Computed values

rSCAN predicts that tetragonal AgCa₂CuF₂S₂ in P4̄m2 has a hole effective mass mh* harmonically averaged over directions of 1.036 m_0.
PBEsol predicts that orthorhombic AuBiCs₂ in Cmcm (+3% (100) biaxial strain, out-of-plane dimension fixed) has a hole effective mass mh* harmonically averaged over directions of 1.122 m_0, a ΔE vs. the undeformed cell of 7.103 meV atom⁻¹ and an average in-plane stress (tensile positive) of 0.850 GPa.